Computed values

one additional Ar atom incorporated in an amorphous WSi<sub>2</sub> matrix, mean over cells, most stable site half filled in equilibrium with ideal Ar gas; DFT-r2SCAN (remark: not checked against measurements; a site's energy may be too low, if the glass itself settled; a cell of the glass isn't fully settled; a most stable site has a host atom moved to another place, and a lower one may have been missed; a learned potential made the glass); base-10 logarithm of the gas pressure in bar at 25 °C: 79.8; base-10 logarithm of the gas pressure in bar at 100 °C: 65.1; base-10 logarithm of the gas pressure in bar at 400 °C: 39.1
one additional F atom incorporated in an amorphous WN matrix, mean over cells, most stable site half filled in equilibrium with ideal F2 gas; PBEsol on rescaled r²SCAN geometries (remark: not checked against measurements; a cell of the glass isn't fully settled; a most stable site has a host atom moved to another place, and a lower one may have been missed; a learned potential made the glass); base-10 logarithm of the gas pressure in bar at 25 °C: -76.6; base-10 logarithm of the gas pressure in bar at 100 °C: -59.4; base-10 logarithm of the gas pressure in bar at 400 °C: -29.1
one additional He atom incorporated in an amorphous MoN matrix, mean over cells, most stable site half filled in equilibrium with ideal He gas; RPBE on rescaled r²SCAN geometries (remark: not checked against measurements; a learned potential made the glass); base-10 logarithm of the gas pressure in bar at 25 °C: 26.1; base-10 logarithm of the gas pressure in bar at 100 °C: 22.1; base-10 logarithm of the gas pressure in bar at 400 °C: 14.9
one additional He atom incorporated in an amorphous TiN matrix, mean over cells, most stable site half filled in equilibrium with ideal He gas; DFT-r2SCAN (remark: not checked against measurements; a learned potential made the glass); base-10 logarithm of the gas pressure in bar at 25 °C: 21.3; base-10 logarithm of the gas pressure in bar at 100 °C: 18.2; base-10 logarithm of the gas pressure in bar at 400 °C: 12.6